Relaxed structures from a DFT study of interstitial O near the interface of SiO2 on the polar faces of Al0.25Ga0.75N

They can include metastable forms and reference structures, such as a clean host or a free molecule. Learned potentials proposed many of the starting structures, and made any amorphous part.

A periodic cell (Al20Ga59H6N75O74Si33, charge -2), relaxed in HSE06:
267
Lattice="11.4786 0 0 -0.4415 11.4701 0 0.8757 -0.6175 24.9292" pbc="T T T"
N 2.281 8.847 0.336
N 8.454 7.212 0.483
N 3.318 5.781 0.64
Ga 4.229 9.312 0.643
N 9.387 4.185 0.675
N 6.222 4.887 0.736
N 0.164 6.473 0.69
N 10.749 9.583 0.847
N 7.747 10.393 0.792
N 1.869 0.422 0.859
N 10.375 1.171 0.927
N 7.201 1.902 0.852
N 4.1 2.698 0.938
N 1.034 3.421 0.85
Ga 1.948 7.068 1.239
Ga 10.276 7.729 1.23
N 4.533 11.047 1.182
Ga 11.147 4.724 1.334
Ga 7.998 5.433 1.255
Al 1.073 10.068 1.283
Ga 6.739 0.093 1.408
Ga 3.696 0.87 1.438
Ga 8.986 2.411 1.395
Ga 2.799 4.029 1.396
Al 5.019 6.203 1.41
N 5.373 8.001 1.397
Ga 7.182 8.57 1.361
Al 9.464 10.885 1.417
Al 0.597 1.673 1.465
Ga 5.881 3.167 1.51
N 8.026 5.464 3.244
N 1.975 7.03 3.229
N 10.289 7.724 3.207
N 1.095 9.997 3.196
N 0.614 1.66 3.325
N 8.971 2.432 3.339
N 2.786 4.032 3.34
N 11.163 4.708 3.277
N 4.983 6.117 3.32
N 7.267 8.533 3.308
N 9.449 10.821 3.293
N 6.835 0.127 3.361
N 3.66 0.946 3.388
N 5.903 3.198 3.419
Al 5.42 7.995 3.585
N 4.084 9.25 3.848
Ga 10.771 9.516 3.844
Ga 4.571 11.071 3.819
Ga 1.927 0.339 3.911
Ga 10.312 1.142 3.916
Ga 1.027 3.453 3.931
Ga 9.386 4.23 3.917
Al 6.311 4.967 3.942
Al 3.259 5.766 3.925
Ga 0.178 6.495 3.863
Ga 8.526 7.235 3.911
Al 2.344 8.763 3.935
Ga 7.215 1.89 3.991
Ga 4.102 2.709 3.98
Ga 7.675 10.296 3.959
N 5.498 7.945 5.738
N 6.339 4.947 5.835
N 3.214 5.762 5.832
N 0.177 6.438 5.849
N 10.745 9.518 5.801
N 1.913 0.339 5.853
N 10.307 1.118 5.859
N 7.199 1.859 5.927
N 4.104 2.682 5.92
N 0.989 3.448 5.87
N 9.441 4.213 5.869
N 8.545 7.229 5.862
N 2.287 8.704 5.862
N 7.624 10.315 5.911
N 4.611 11.096 5.888
Al 4.158 9.244 5.986
Al 11.175 4.693 6.442
Al 1.906 6.97 6.448
Ga 10.304 7.74 6.444
Ga 9.418 10.785 6.446
Al 6.753 0.097 6.475
Ga 3.702 0.845 6.459
Ga 0.601 1.63 6.458
Ga 8.978 2.405 6.455
Ga 5.895 3.187 6.501
Ga 2.769 3.974 6.461
Ga 8.079 5.461 6.514
Ga 5.027 6.26 6.468
Ga 7.162 8.487 6.471
Ga 1.023 10.027 6.457
N 11.171 4.656 8.335
N 4.19 9.213 8.284
N 6.765 0.11 8.382
N 3.654 0.882 8.441
N 0.628 1.583 8.407
N 8.972 2.384 8.38
N 2.796 3.91 8.4
N 1.917 6.936 8.361
N 10.269 7.759 8.4
N 1.043 10.085 8.42
N 9.434 10.766 8.39
N 5.859 3.22 8.461
N 8.033 5.433 8.477
N 5.061 6.226 8.491
N 7.142 8.471 8.46
Ga 2.42 8.771 8.82
Al 4.108 2.668 8.926
Ga 0.097 6.45 8.926
Ga 4.553 10.989 8.926
Al 1.929 0.36 8.994
Ga 10.297 1.1 8.959
Ga 7.2 1.899 9.014
Ga 1.023 3.386 9.028
Ga 9.406 4.159 9.016
Ga 3.291 5.668 9.013
Ga 10.763 9.521 9.047
Ga 7.643 10.271 8.974
Al 6.314 4.947 9.131
Ga 8.502 7.233 9.092
Al 5.406 8.01 9.078
N 4.072 2.708 10.776
N 2.352 8.688 10.785
N 10.284 1.108 10.869
N 9.427 4.095 10.934
N 0.141 6.473 10.856
N 7.675 10.281 10.905
N 1.943 0.363 10.953
N 7.248 1.903 10.965
N 0.983 3.295 10.98
N 3.199 5.708 11.008
N 8.524 7.228 11.043
N 4.518 10.998 10.974
N 6.307 4.921 11.102
Al 1.875 6.951 11.063
N 5.334 8.061 11.126
N 10.798 9.555 11.053
Ga 3.752 0.945 11.331
Ga 6.766 0.102 11.492
Al 0.53 1.527 11.537
Al 9.007 2.357 11.543
Ga 11.194 4.664 11.512
Ga 1.148 10.014 11.465
Ga 9.413 10.817 11.483
Ga 5.815 3.07 11.572
Ga 2.74 3.882 11.644
Al 3.93 9.307 11.607
Ga 8.152 5.396 11.659
Ga 10.319 7.72 11.723
Ga 7.199 8.531 11.659
Ga 4.963 6.212 11.783
O 5.145 2.063 13.051
O 2.706 9.628 13.085
O 11.702 0.944 13.159
O 9.306 2.129 13.239
H 2.786 3.783 13.171
H 10.53 7.833 13.243
O 6.922 -0.081 13.268
O 11.377 5.113 13.259
O 8.691 5.247 13.385
O 7.514 8.913 13.436
O 4.959 6.052 13.628
O 9.065 11.038 13.746
Si 10.287 1.069 13.935
Si 7.483 10.405 14.017
Si 10.081 5.22 14.185
Si 5.237 2.309 14.643
Si 3.016 9.264 14.671
O 6.391 3.459 14.824
O 3.324 7.698 14.767
O 4.355 10.113 14.894
Si 4.164 6.335 14.994
O 3.753 2.709 15.163
O 10.176 3.998 15.24
O 10.098 6.531 15.18
O 3.013 5.214 15.282
O 10.639 1.449 15.469
O 6.898 10.465 15.543
O 5.66 1.053 15.559
O 1.174 3.217 15.704
Si 2.708 3.728 15.842
O 1.869 9.542 15.788
Si 5.363 10.947 15.83
O 7.767 5.564 15.933
Si 11.083 2.931 16.003
Si 7.145 4.055 16.118
Si 8.959 6.641 16.299
O 5.089 6.506 16.36
O 8.627 8.233 16.521
O 10.914 9.605 16.615
O 8.168 2.979 16.753
Si 0.965 9.375 17.132
O 5.977 4.219 17.233
Si 9.474 9.362 17.329
O 4.842 10.607 17.316
O 2.993 3.746 17.415
O 10.649 3.011 17.577
O 8.633 10.726 17.599
Si 5.611 5.72 17.709
O 9.484 6.163 17.754
O 1.086 7.934 17.918
Si 9.098 2.932 18.085
O 1.395 10.551 18.184
O 6.939 6.245 18.526
Si 3.133 4.575 18.771
O 4.395 5.596 18.757
O 9.875 8.889 18.826
Si 5.342 -0.444 18.874
Si 8.466 0.004 18.921
O 8.89 1.551 18.879
Si 8.455 5.754 18.938
O 1.825 5.514 18.954
O 6.894 -0.114 19.093
O 4.5 0.92 19.119
O 8.622 4.139 19.07
Si 1.378 7.037 19.27
Si 1.64 -0.377 19.712
O 4.372 9.733 19.719
O 3.38 3.411 19.853
O 2.103 1.149 19.955
O 2.62 7.754 20.008
Si 3.584 1.831 20.123
O 11.129 10.908 20.104
Si 9.943 9.821 20.156
O 8.603 10.713 20.237
O 8.937 6.469 20.289
O 11.579 6.863 20.269
Si 3.223 9.092 20.674
O 2.045 10.192 20.74
Si 10.197 7.111 21.077
O 10.087 8.716 21.297
O 4.305 1.813 21.556
O 6.438 8.19 21.57
O 5.857 -0.244 21.743
O 3.61 8.733 22.216
Ga 6.408 9.883 22.358
Si 5.313 1.025 22.558
O 10.063 6.478 22.581
Si 6.121 7.386 22.934
O 1.525 7.319 23.149
O 5.361 4.14 23.21
O 4.733 6.588 23.227
O 7.729 10.757 23.242
O 6.465 1.865 23.316
O 11.464 4.321 23.273
O 2.781 4.749 23.304
O 10.256 1.948 23.365
O 8.755 4.087 23.367
O 7.344 6.35 23.37
O 1.627 0.915 23.511
Si 2.624 8.411 23.514
O 8.728 8.369 23.521
O 1.907 9.876 23.634
O 10.319 10.414 23.64
O 4.251 0.398 23.672
Ga 7.005 3.655 23.744
Ga 1.21 5.587 23.677
Si 8.904 6.79 23.692
Si 10.203 3.49 23.794
Si 4.255 5.117 23.766
Ga 11.344 0.634 23.893
O 5.923 8.726 23.871
Si 2.759 -0.08 24.037
Si 8.841 9.892 23.969
H 7.992 1.247 24.761
H 1.933 2.766 24.757
H 11.575 9.066 24.758
H 5.072 2.056 24.855

A periodic cell (Al20Ga59H6N75O74Si33, charge +2), relaxed in HSE06:
267
Lattice="11.4786 0 0 -0.4415 11.4701 0 0.8757 -0.6175 24.9292" pbc="T T T"
N 8.54 7.192 0.512
N 2.329 8.862 0.467
N 5.493 8.047 0.57
N 4.844 10.834 0.647
N 9.446 4.182 0.678
N 6.289 4.924 0.716
N 3.357 5.814 0.68
N 0.191 6.465 0.703
N 7.257 1.946 0.824
N 1.091 3.438 0.847
N 7.862 10.397 0.813
N 1.92 0.463 0.858
N 10.414 1.171 0.916
N 4.168 2.756 0.902
N 10.804 9.584 0.873
Ga 8.076 5.427 1.266
Al 5.095 6.235 1.319
Ga 1.926 7.05 1.28
Ga 10.338 7.732 1.261
Ga 7.279 8.561 1.289
Ga 4.052 9.119 1.334
Al 1.091 10.088 1.3
Ga 6.984 0.171 1.415
Ga 9.059 2.436 1.399
Ga 2.827 4.095 1.397
Ga 11.186 4.73 1.35
Al 0.597 1.714 1.462
Ga 5.952 3.221 1.489
Al 9.565 10.894 1.456
Ga 3.48 1.171 1.562
N 8.071 5.475 3.242
N 5.051 6.266 3.235
N 10.308 7.746 3.226
N 7.194 8.525 3.237
N 1.14 10.019 3.215
N 6.808 0.12 3.309
N 0.668 1.673 3.319
N 9 2.43 3.337
N 2.854 4.037 3.332
N 11.202 4.713 3.287
N 1.999 7.042 3.256
N 4.133 9.232 3.265
N 9.479 10.828 3.317
N 3.75 0.898 3.367
N 5.941 3.237 3.393
Ga 9.424 4.235 3.943
Al 6.356 5.015 3.921
Al 3.304 5.793 3.91
Ga 0.19 6.502 3.902
Ga 8.546 7.249 3.907
Al 5.476 8.005 3.899
Al 2.395 8.776 3.929
Ga 10.808 9.522 3.888
Ga 7.705 10.295 3.95
Ga 1.934 0.337 3.955
Ga 10.351 1.158 3.952
Ga 7.244 1.918 3.997
Ga 4.173 2.742 4.011
Ga 1.069 3.473 3.959
Ga 4.619 11.033 3.952
N 6.345 4.998 5.812
N 3.261 5.783 5.807
N 5.445 8.049 5.791
N 2.422 8.763 5.833
N 10.797 9.536 5.825
N 1.955 0.363 5.862
N 10.343 1.139 5.874
N 7.21 1.865 5.914
N 4.138 2.682 5.914
N 1.022 3.469 5.88
N 9.463 4.236 5.879
N 0.207 6.473 5.861
N 8.544 7.272 5.852
N 7.646 10.334 5.886
N 4.62 11.032 5.889
Al 1.948 7 6.446
Al 6.789 0.111 6.513
Ga 3.72 0.866 6.514
Ga 0.633 1.655 6.511
Ga 9.004 2.422 6.486
Ga 5.926 3.22 6.525
Ga 2.797 3.995 6.488
Al 11.204 4.718 6.476
Ga 8.1 5.489 6.535
Ga 5.035 6.269 6.526
Ga 10.324 7.765 6.487
Ga 7.201 8.528 6.529
Al 4.165 9.272 6.477
Ga 1.07 10.05 6.5
Ga 9.456 10.806 6.479
N 1.942 6.975 8.338
N 6.771 0.124 8.399
N 0.662 1.596 8.44
N 8.989 2.4 8.394
N 2.82 3.939 8.409
N 11.196 4.682 8.353
N 10.292 7.786 8.427
N 4.194 9.25 8.378
N 1.078 10.112 8.446
N 9.453 10.783 8.405
N 3.685 0.902 8.451
N 5.88 3.247 8.463
N 8.046 5.461 8.481
N 5.074 6.263 8.506
N 7.15 8.498 8.481
Ga 2.395 8.775 8.937
Ga 10.321 1.117 9.004
Al 4.126 2.695 8.964
Ga 9.427 4.182 9.043
Ga 0.131 6.475 8.971
Ga 7.671 10.299 9.033
Al 1.968 0.386 9.086
Ga 7.22 1.924 9.053
Ga 1.041 3.408 9.072
Ga 3.289 5.704 9.058
Ga 8.528 7.253 9.135
Ga 10.79 9.551 9.114
Ga 4.571 11.057 9.059
Al 6.331 4.972 9.165
Al 5.435 8.023 9.175
N 4.086 2.74 10.792
N 10.3 1.126 10.899
N 9.432 4.115 10.948
N 0.162 6.492 10.895
N 2.364 8.699 10.859
N 7.696 10.301 10.946
N 1.997 0.398 11.031
N 7.251 1.923 10.998
N 0.99 3.317 11.011
N 3.206 5.737 11.029
N 4.528 11.032 11.038
N 6.308 4.946 11.124
N 8.539 7.249 11.072
N 10.833 9.587 11.105
Al 1.881 6.968 11.199
N 5.345 8.085 11.16
Ga 6.793 0.119 11.549
Ga 3.808 1.02 11.541
Al 0.547 1.542 11.592
Al 9.022 2.379 11.577
Ga 5.815 3.092 11.592
Ga 11.194 4.678 11.559
Ga 1.183 10.056 11.616
Ga 9.436 10.839 11.571
Ga 2.75 3.906 11.668
Ga 8.157 5.412 11.691
Ga 7.218 8.548 11.709
Al 3.942 9.337 11.668
Ga 4.964 6.228 11.838
Ga 10.336 7.745 11.771
O 5.026 1.971 13.037
O 2.609 9.689 13.127
O 11.687 0.919 13.194
H 2.811 3.815 13.19
O 6.906 -0.067 13.319
O 9.306 2.128 13.264
O 11.328 5.112 13.306
H 10.538 7.846 13.293
O 8.642 5.207 13.412
O 7.492 8.917 13.479
O 4.903 6.081 13.667
O 9.045 11.032 13.758
Si 10.273 1.063 13.974
Si 7.459 10.406 14.067
Si 10.025 5.193 14.232
Si 5.13 2.243 14.654
O 3.169 7.668 14.749
Si 2.924 9.249 14.711
O 6.309 3.371 14.819
O 4.332 10.001 14.885
Si 4.066 6.333 15.021
O 3.651 2.671 15.142
O 10.011 6.51 15.215
O 10.101 3.972 15.288
O 2.945 5.182 15.285
O 10.59 1.421 15.513
O 5.529 0.98 15.559
O 6.849 10.457 15.587
O 1.093 3.206 15.751
O 1.803 9.584 15.838
Si 5.289 10.884 15.836
Si 2.632 3.701 15.855
O 7.683 5.504 15.948
Si 11.01 2.908 16.058
Si 7.051 3.996 16.125
Si 8.864 6.592 16.327
O 4.976 6.513 16.398
O 8.524 8.188 16.564
O 10.808 9.582 16.658
O 8.058 2.919 16.802
O 5.865 4.195 17.212
Si 0.87 9.392 17.16
O 4.719 10.553 17.313
O 2.953 3.709 17.421
Si 9.373 9.311 17.361
O 10.548 2.959 17.627
Si 5.514 5.688 17.721
O 8.537 10.675 17.692
O 9.387 6.117 17.788
O 1.029 7.948 17.923
Si 8.999 2.881 18.128
O 1.235 10.559 18.251
O 6.845 6.199 18.561
Si 5.186 -0.434 18.845
Si 3.037 4.552 18.77
O 4.317 5.548 18.793
Si 8.312 -0.022 18.947
O 1.734 5.506 18.919
O 9.749 8.85 18.878
O 8.803 1.497 18.962
Si 8.359 5.697 18.965
O 6.744 -0.11 19.079
O 4.34 0.924 19.087
O 8.522 4.085 19.118
Si 1.331 7.032 19.245
Si 1.475 -0.414 19.787
O 4.253 9.792 19.784
O 3.19 3.391 19.878
O 2.583 7.713 20.012
O 1.993 1.083 20.094
Si 3.454 1.824 20.124
Si 9.79 9.775 20.196
O 10.932 10.906 20.172
O 8.862 6.413 20.329
O 11.532 6.906 20.258
O 8.331 10.58 20.349
Si 3.11 9.073 20.686
O 1.851 10.087 20.792
Si 10.148 7.078 21.048
O 9.917 8.673 21.341
O 4.281 1.851 21.518
O 6.013 -0.067 21.683
Ga 6.854 10.274 22.077
O 3.603 8.732 22.207
Si 5.343 1.141 22.495
O 10.153 6.454 22.576
O 6.351 8.66 22.752
O 5.434 4.315 23.197
O 6.457 1.983 23.316
O 11.552 4.282 23.293
O 2.837 4.816 23.315
O 1.58 7.353 23.278
O 7.99 10.863 23.327
O 10.281 1.925 23.385
O 8.842 4.114 23.376
O 7.473 6.296 23.371
O 1.674 0.93 23.514
O 4.76 6.755 23.49
Si 2.729 8.414 23.549
O 4.293 0.491 23.639
O 8.82 8.33 23.646
Ga 7.068 3.755 23.68
Ga 1.239 5.601 23.67
Si 9.029 6.732 23.701
Si 6.26 7.367 23.669
O 2.021 9.879 23.747
O 10.515 10.342 23.657
Si 10.271 3.476 23.789
Si 4.286 5.205 23.797
Ga 11.396 0.621 23.861
Si 2.824 -0.045 24.006
Si 9.032 9.864 23.991
O 5.425 10.383 24.421
H 8.084 1.294 24.73
H 5.126 2.081 24.815
H 1.977 2.797 24.752
H 11.636 9.066 24.783

A periodic cell (Al20Ga59H6N75O74Si33, charge +2, net moment 2 μB), relaxed in HSE06:
267
Lattice="11.4786 0 0 -0.4415 11.4701 0 0.8757 -0.6175 24.9292" pbc="T T T"
N 8.538 7.195 0.519
N 5.491 8.074 0.543
N 2.338 8.871 0.464
N 9.446 4.185 0.677
N 6.292 4.923 0.712
N 3.359 5.808 0.676
N 0.191 6.466 0.701
N 7.258 1.94 0.834
N 1.091 3.44 0.846
N 7.841 10.413 0.813
N 4.645 11.105 0.774
N 1.937 0.465 0.864
N 10.429 1.174 0.925
N 4.17 2.742 0.904
N 10.801 9.584 0.871
Ga 11.192 4.728 1.349
Ga 8.075 5.426 1.268
Al 5.096 6.234 1.305
Ga 1.928 7.04 1.278
Ga 10.338 7.733 1.263
Ga 7.273 8.568 1.285
Ga 4.058 9.088 1.326
Al 1.091 10.101 1.297
Ga 9.073 2.441 1.402
Ga 2.838 4.067 1.395
Ga 7.032 0.189 1.485
Ga 3.616 1.047 1.493
Al 0.629 1.711 1.467
Ga 5.943 3.223 1.489
Al 9.568 10.897 1.451
N 8.071 5.478 3.243
N 5.053 6.276 3.225
N 10.31 7.751 3.227
N 7.195 8.531 3.234
N 4.137 9.246 3.244
N 1.139 10.025 3.211
N 6.811 0.125 3.345
N 0.665 1.679 3.324
N 9 2.433 3.339
N 2.853 4.043 3.331
N 11.203 4.719 3.287
N 2.002 7.048 3.252
N 9.475 10.831 3.313
N 3.752 0.903 3.36
N 5.939 3.243 3.394
Ga 1.95 0.354 3.94
Ga 9.427 4.24 3.943
Al 6.353 5.02 3.918
Al 3.305 5.795 3.904
Ga 0.191 6.506 3.901
Ga 8.547 7.252 3.905
Al 5.479 8.012 3.894
Al 2.391 8.785 3.921
Ga 10.812 9.529 3.886
Ga 10.356 1.161 3.951
Ga 7.245 1.939 4.011
Ga 4.161 2.732 3.996
Ga 1.071 3.477 3.957
Ga 7.712 10.29 3.965
Ga 4.604 11.051 3.962
N 6.345 5.004 5.81
N 3.262 5.788 5.803
N 5.444 8.055 5.786
N 2.425 8.768 5.825
N 10.797 9.541 5.823
N 1.956 0.368 5.856
N 10.342 1.143 5.875
N 7.211 1.872 5.922
N 4.138 2.686 5.909
N 1.022 3.475 5.879
N 9.463 4.24 5.879
N 0.209 6.478 5.859
N 8.544 7.276 5.85
N 7.648 10.337 5.895
N 4.62 11.035 5.896
Al 1.95 7.005 6.442
Al 6.789 0.116 6.516
Ga 3.718 0.873 6.513
Ga 0.636 1.658 6.506
Ga 9.007 2.427 6.489
Ga 5.92 3.227 6.524
Ga 2.799 3.998 6.483
Al 11.206 4.722 6.475
Ga 8.099 5.492 6.534
Ga 5.034 6.274 6.523
Ga 10.325 7.769 6.485
Ga 7.201 8.53 6.531
Al 4.166 9.276 6.478
Ga 1.073 10.057 6.494
Ga 9.46 10.81 6.483
N 1.942 6.98 8.335
N 6.772 0.128 8.401
N 0.663 1.599 8.438
N 8.989 2.403 8.396
N 2.82 3.944 8.406
N 11.195 4.686 8.353
N 10.292 7.789 8.425
N 4.194 9.253 8.378
N 1.079 10.115 8.442
N 9.454 10.786 8.408
N 3.685 0.906 8.451
N 5.879 3.252 8.463
N 8.046 5.464 8.48
N 5.074 6.268 8.504
N 7.149 8.501 8.482
Ga 2.395 8.779 8.935
Ga 10.322 1.121 9.004
Al 4.125 2.699 8.964
Ga 9.427 4.186 9.043
Ga 0.131 6.479 8.969
Ga 7.671 10.303 9.033
Al 1.968 0.389 9.084
Ga 7.219 1.929 9.053
Ga 1.042 3.411 9.069
Ga 3.289 5.708 9.055
Ga 8.528 7.256 9.134
Ga 10.792 9.554 9.112
Ga 4.571 11.061 9.058
Al 6.33 4.976 9.164
Al 5.434 8.026 9.175
N 4.085 2.744 10.792
N 10.3 1.129 10.899
N 9.431 4.118 10.948
N 0.162 6.495 10.894
N 2.365 8.702 10.857
N 7.696 10.304 10.946
N 1.997 0.401 11.031
N 7.25 1.927 10.998
N 0.99 3.32 11.009
N 3.206 5.74 11.026
N 4.527 11.034 11.038
N 6.307 4.949 11.123
N 8.539 7.251 11.072
N 10.833 9.588 11.104
Al 1.882 6.971 11.196
N 5.345 8.088 11.161
Ga 6.791 0.122 11.549
Ga 3.806 1.022 11.54
Al 0.547 1.545 11.591
Al 9.021 2.382 11.576
Ga 5.814 3.095 11.592
Ga 11.194 4.681 11.558
Ga 1.183 10.058 11.616
Ga 9.436 10.841 11.569
Ga 2.749 3.91 11.667
Ga 8.156 5.414 11.691
Ga 7.218 8.55 11.708
Al 3.942 9.34 11.667
Ga 4.963 6.23 11.838
Ga 10.336 7.748 11.771
O 5.024 1.968 13.036
O 2.605 9.689 13.129
O 11.686 0.923 13.194
H 2.81 3.821 13.19
O 6.905 -0.068 13.319
O 9.304 2.129 13.264
O 11.325 5.111 13.306
H 10.538 7.845 13.292
O 8.638 5.206 13.413
O 7.492 8.917 13.479
O 4.901 6.08 13.667
O 9.044 11.033 13.757
Si 10.271 1.064 13.973
Si 7.459 10.406 14.066
Si 10.021 5.191 14.232
Si 5.126 2.239 14.653
Si 2.922 9.246 14.712
O 6.305 3.366 14.821
O 3.166 7.664 14.751
O 4.331 9.995 14.884
Si 4.065 6.331 15.022
O 3.646 2.668 15.143
O 10.007 6.507 15.216
O 10.098 3.97 15.289
O 2.944 5.179 15.287
O 10.588 1.419 15.513
O 5.523 0.976 15.559
O 6.849 10.457 15.586
O 1.09 3.205 15.752
O 1.803 9.58 15.842
Si 5.287 10.88 15.833
Si 2.63 3.699 15.857
O 7.681 5.497 15.951
Si 11.007 2.906 16.058
Si 7.047 3.989 16.127
Si 8.861 6.585 16.329
O 4.975 6.508 16.399
O 8.52 8.18 16.568
O 10.807 9.57 16.661
O 8.054 2.911 16.804
O 5.863 4.19 17.215
Si 0.87 9.385 17.164
O 4.718 10.546 17.311
O 2.947 3.706 17.424
Si 9.372 9.302 17.363
O 10.544 2.954 17.628
Si 5.511 5.683 17.724
O 8.537 10.667 17.695
O 9.384 6.111 17.791
O 1.032 7.944 17.931
Si 8.996 2.875 18.129
O 1.229 10.555 18.254
O 6.843 6.193 18.564
Si 5.179 -0.44 18.842
Si 3.035 4.546 18.775
O 4.314 5.544 18.794
Si 8.306 -0.029 18.943
O 1.733 5.5 18.93
O 9.746 8.841 18.881
O 8.799 1.489 18.963
Si 8.357 5.689 18.968
O 6.739 -0.12 19.081
O 4.335 0.918 19.08
O 8.519 4.077 19.12
Si 1.332 7.027 19.254
Si 1.47 -0.419 19.79
O 4.246 9.788 19.782
O 3.192 3.383 19.88
O 2.583 7.706 20.024
O 1.99 1.077 20.097
Si 3.454 1.816 20.126
Si 9.788 9.765 20.198
O 10.924 10.901 20.174
O 8.863 6.403 20.334
O 11.53 6.905 20.266
O 8.319 10.564 20.35
Si 3.107 9.071 20.691
O 1.844 10.079 20.794
Si 10.145 7.072 21.054
O 9.908 8.667 21.347
O 4.289 1.834 21.514
O 6.02 -0.092 21.691
Ga 6.877 10.236 22.006
O 3.6 8.74 22.215
Si 5.344 1.116 22.496
O 10.153 6.457 22.585
O 6.379 8.601 22.631
O 5.436 4.309 23.194
O 6.454 1.966 23.318
O 11.549 4.279 23.29
O 2.84 4.82 23.307
O 1.573 7.351 23.281
O 7.961 10.846 23.303
O 10.282 1.918 23.393
O 8.839 4.098 23.369
O 7.48 6.282 23.38
O 1.677 0.928 23.515
O 4.767 6.751 23.482
Si 2.715 8.416 23.547
O 4.295 0.46 23.63
Si 6.268 7.369 23.624
Ga 7.067 3.74 23.675
Ga 1.239 5.595 23.669
Si 9.029 6.734 23.71
O 8.81 8.331 23.664
O 10.495 10.349 23.667
Si 10.27 3.471 23.788
Si 4.29 5.203 23.793
O 2.005 9.877 23.752
Ga 11.404 0.622 23.873
Si 2.824 -0.048 24.018
Si 9.01 9.872 23.987
O 5.566 10.379 24.491
H 8.085 1.271 24.74
H 5.14 2.086 24.817
H 1.977 2.793 24.751
H 11.633 9.064 24.781
